DFT results

La4Te3 in Cmmm, no. 65 by DFT-r2SCAN → average volume per atom 37.2 Å³/atom
TiSn2O6 in P42/mnm, no. 136 by r²SCAN+rVV10 → shear modulus G 104 GPa, modulus of elasticity 270 GPa